First-principles data

Fe₂MnY₂ (Pmmn)
functional: DFT-r2SCAN
energy of formation: 0.09 eV per atom

Sr2Si2Se5 (P21/c)
functional: r2SCAN+rVV10
distance to the next valence band: 0.00 eV